{"formula": "Hf1 O8 Sn3", "sg": "#115", "xc": "DFT (PBEsol)", "remark": "without LO-TO splitting", "top optical phonon [cm⁻¹]": 739}
{"formula": "Al1 In3 P2 Sb2", "sg": "#25", "xc": "SOGGA", "remark": "without LO-TO splitting", "top optical phonon [cm⁻¹]": 354}
{"formula": "ramsdellite TiO₂", "case": "P = 10 GPa", "xc": "rigid-ion Morse (force field)", "remark": "without LO-TO splitting", "top optical phonon [cm⁻¹]": 932, "expt.": "TiO2 (rutile, P42/mnm) at ambient pressure: highest zone-centre phonon 826 cm⁻¹ (Raman-active B2g mode)"}
{"formula": "Ge4 Si1 Sn1", "sg": "#44", "case": "P = 3 GPa", "xc": "MACE-MPA-0 (machine-learned potential)", "remark": "without LO-TO splitting", "top optical phonon [cm⁻¹]": 351}